Simulation summary

rev-vdW-DF2 gives the decomposition of surface-bound Ti(C2H5)I3 to surface-bound TiI3 and C2H5 on aluminum-terminated Al3Ti(110) (remark: the saddle has no imaginary mode on a rigid slab) a TS Ti···C distance (bond cleavage) of 3.86 angstrom, a net Bader charge on the adsorbate in the activated complex of -1.58 e and a ΔZPE‡ (forward) of -0.03 eV.